Calculated properties

formula	system	method	remark	NQCC C_Q for ¹⁷O [MHz]	EFG asymmetry parameter η
a-InGaZnO4	O atom (of a hydroxyl; neighbours Ga at 1.94 Å (which has 5 O), Zn at 2.25 Å (5 O), In at 2.39 Å (5 O); H at 0.969 Å; 0.97 Å from the defect) at an O vacancy holding two H (charge +2; as one H on metal and a hydroxyl; the missing O was bonded to 3 In and 1 Zn; nearest metals In at 2.0 Å, In at 2.3 Å, In at 2.4 Å, Zn at 2.4 Å and Zn at 3.0 Å)	DFT-r2SCAN	such values missed their lab check; a learned potential made the glass	-6.53	0.79